Task: estimate the r2SCAN meta-GGA result for RbB5C in Pm.
Answer: enthalpy of formation -0.11 eV/atom